formula	system	theory	remark	log10 of the net rate per site in s⁻¹ at 150 °C, for this reaction in the absence of competing ones	log10 of the net rate per site in s⁻¹ at 250 °C, for this reaction in the absence of competing ones	log10 of the net rate per site in s⁻¹ at 350 °C, for this reaction in the absence of competing ones	log10 of the net rate per site in s⁻¹ at 450 °C, for this reaction in the absence of competing ones
amorphous SiO2 surface with a Si-CH3 density of 4.1 nm⁻²	reaction Mo(CO)6 → Mo(CO)5* + CO, 1.45 nm² periodic slab, gas held at 10 Pa	transition-state theory on optB88-vdW//r²SCAN+rVV10	r2SCAN+rVV10 missed its lab check on sticking probabilities; may include the release of crowding strain; one patch of a glass that a learned potential made; the slab may have a lower form	-7.0	-5.5	-4.4	-3.7